Simulation summary

[r2SCAN+D3(BJ)] Cs2RuCl6 in #225, (110) surface plane, thickness t = 3.6 Å (remark: doubtful: it includes the strain energy of another functional's geometry): surface energy per unit area = 0.19 J/m^2
[TASK] CrPSe4 in #2, neutral selenium vacancy (site 2 of 4), supercell size: 36 atoms: total magnetization of the cell = 17.99 μ_B, maximum local spin moment = 3.538 μ_B
[DFT (PBEsol)] RbHS in #63, (100) surface plane, thickness t = 7.3 Å: surface energy per unit area = 0.18 J/m^2
[hybrid DFT (HSE06)] Ga4Al6P2Sb3As5 in #5: enthalpy of formation = -0.46 eV per atom
[DFT (PBEsol)] Nb2CrMn in #225, (110) surface plane, thickness t = 6.5 Å: surface energy per unit area = 2.90 J/m^2
[PBEsol+DMFT] W3Ni2N in P4132, neutral N-on-Ni antisite, 24-atom cell: largest lasting magnetic moment of any d shell in the paramagnetic regime = 0.066 μ_B, largest instantaneous d-electron local moment = 1.060 μ_B
[hybrid DFT (HSE06)] Sc5Ge3 in P63/mcm, In substituting for Sc (8-fold site), 1 in 20: density of electronic states g(E) within roughly 0.4 eV on either side of the Fermi level = 0.411 states/eV per atom
[DFT (LDA)] Sc3Ni7P4 in #12, neutral scandium vacancy (16-fold site), vs. pure elements, 28 atoms/cell (remark: doubtful: it includes the strain energy of another functional's geometry): E_form = 4.45 eV